First-principles data

## polar orthorhombic (Pca21) HfO2 with Si on 6.25% of the cation sites and Ti on 6.25% of the cation sites, stress-free, one quasi-random Hf28Si2Ti2O64 cell
r2SCAN results
remark: not checked against measurements; the polar phase is strongly distorted; uncertain, as one strain is very soft
Hill bulk modulus, BH: 152 GPa
arithmetic mean of the Voigt and Reuss shear moduli: 67 GPa

## non-crystalline Ga₂O₃, O atom (bonded to 3 Ga; 2.55 Å from the defect) at an O vacancy holding one H (charge -1; as H on metal; the missing O was bonded to 3 Ga; nearest metals Ga at 2.0 Å, Ga at 2.0 Å, Ga at 2.6 Å, Ga at 2.7 Å and Ga at 3.0 Å)
LAK on r2SCAN geometries results
remark: such values missed their lab check; a learned potential made the glass; metals trap two of the electrons
¹⁷O quadrupolar coupling constant C_Q: 3.47 MHz

## Bi diffusion along the Σ11 (113)[11̄0] symmetric tilt grain boundary in fcc Ir
PBEsol results
remark: the same calculation in r2SCAN missed its lab check
relative energy of substitutional Bi, referenced to the most stable Bi state there: 0.08 eV
energy of substitutional Bi paired with an Ir-site vacancy, relative to the lowest-energy Bi state there: 0.00 eV

## amorphous InGaZnO_x (In/Ga/Zn molar ratio 5/1/6), O atom (neighbours Zn at 1.91 Å (which has 3 O), In at 2.14 Å (6 O), In at 2.20 Å (6 O); 2.99 Å from the defect) at an O vacancy holding one H (charge 0; as H on metal; the missing O was bonded to 1 In, 1 Ga and 1 Zn; nearest metals Zn at 1.7 Å, Ga at 1.8 Å, In at 2.3 Å, Zn at 3.4 Å and Zn at 3.5 Å)
LAK on r2SCAN geometries results
remark: not checked against measurements; a learned potential made the glass; it may ionize in a larger cell; this form is never the stable one in HSE06
Fermi contact coupling A_iso of ¹⁷O: -51.7 MHz
¹⁷O hyperfine tensor eigenvalue closest to zero: -40.3 MHz
¹⁷O hyperfine principal value (intermediate in magnitude): -40.6 MHz
¹⁷O hyperfine principal value (largest in magnitude): -74.2 MHz

## monoclinic HfO2 [P21/c], La on Hf's site next to Sn on Hf's site, in its lowest form at each charge
DD-r2SCAN results
remark: the supercell may bias an open shell's anisotropy; not checked against measurements
lowest principal elastic dipole moment at charge 0 (positive sign: defect expands the lattice): 12.3 eV
median of the three elastic dipole tensor eigenvalues for the defect with charge 0 (positive when the crystal tends to expand): 21.0 eV
highest principal component of the elastic dipole tensor, P_max (charge state 0, positive for expansion of the host): 29.0 eV

## HfSiO4 [I41/amd], Fe on Hf's site, charge -2, spin 2, about D2d symmetry, nucleus: Si with 4 O at 1.60 to 1.64 Å, 3.6 Å from the atom with the most spin, mean of 4 alike
HSE06 results
remark: the isotropic part lacks core polarization
²⁹Si Fermi contact term: -2.52 MHz
²⁹Si anisotropic hyperfine parameter b (with A∥ = a + 2b): -0.45 MHz

## beta-SiC, silver-for-silicon substitution, 3C structure, net charge -1, electron spin 1, approximate point group C3v
PBEsol on HSE06 geometries results
sum of Ag atomic spin populations: 0.32 electrons
sum of C atomic spin populations: 1.47 electrons
sum of Si atomic spin populations: 0.21 electrons

## vapor-phase conversion of Mo(CO)₅ into MoH(GeH₃)(CO)₅ via GeH₄ oxidative addition
ωB97X-D3(BJ) results
Hirshfeld stockholder charge of the first reactant's molybdenum atom: 0.27 e
length of the germanium–hydrogen bond that reacts in the second reactant: 1.53 Å
Mayer's bond order for the reacting germanium-hydrogen bond in the second-listed reactant: 0.96
Hirshfeld charge of the germanium atom in the second reactant: 0.24 e

## gallium zinc oxide (amorphous, 5 Ga per 1 Zn), O atom (bonded to 3 Ga; 2.97 Å from the defect) at interstitial H (charge -1; as H on metal; nearest metals Ga at 1.5 Å, Zn at 2.2 Å, Ga at 2.7 Å, Ga at 3.0 Å and Ga at 3.3 Å)
LAK on r2SCAN geometries results
remark: such values missed their lab check; a learned potential made the glass; usually not the lowest form at this charge; includes a lasting rearrangement of the glass
¹⁷O quadrupolar coupling constant C_Q: 3.81 MHz

## slab model of the orthorhombic Pca21 ZrO₂ (100) surface (free-standing, 6 cation layers), Dy-doped in the second cation plane, 2 Zr replaced and 1 O removed per 1×2 cell of 51 Å², no adsorbates, polar axis c
r2SCAN+rVV10 results
remark: not checked against measurements; the doped film is only metastable
average effective coordination number (ECN) of dysprosium atoms: 5.9
average bond length around dysprosium: 2.237 Å
average atoms-in-molecules (AIM) charge on dysprosium: 2.08 e
distance between the two closest Dy atoms: 3.72 Å
d_min(Dy–V_O): 2.02 Å
bond-vector change averaged over bonds far from the dopants: 0.03 Å

## the aqueous oxidation of the Ge-Ge bond of GeH(SiH3)2-GeH3 (a cluster model of SiGe) by peracetic acid, 3 further explicit waters, etchant at 1 mol/L, one-step oxidation
ωB97M-V/SMD//B3LYP-D4 results
remark: this method missed its lab check; B3LYP-D4 and ωB97M-V disagree, so the saddle may be misplaced; probably too high, as this functional overestimates saddles with a long O-O bond; ωB97M-V's barriers for Ge and SiGe are far above those from measured etch rates
per-bond log10 TST rate (rate in s⁻¹) for 1 M etchant at T = 25 °C: -13.7
log k2 (Eyring, per bond, k2 in M⁻¹ s⁻¹, 25 °C, infinite dilution): -13.7

## short-circuited WSi₂(110)/wurtzite AlN(0001)/WSi₂(110) capacitor, 8 cation planes thick, tetragonal WSi2 strained to fit the film, abrupt single-domain model, polarized from bottom to top, with one N moved from the film's outermost layer into the electrode at the top interface, one per 75 Å², neutral cell, planes counted from the interface that the polarization points away from
r2SCAN+rVV10 results
remark: not checked against measurements; an electrode reconstructed
band shift due to the defect at cation plane 1, relative to EF: 0.02 eV
band shift due to the defect at cation plane 2, relative to EF: 0.01 eV
band shift due to the defect at cation plane 3, relative to EF: -0.01 eV
band shift due to the defect at cation plane 4, relative to EF: -0.02 eV
band shift due to the defect at cation plane 5, relative to EF: -0.04 eV
band shift due to the defect at cation plane 6, relative to EF: -0.06 eV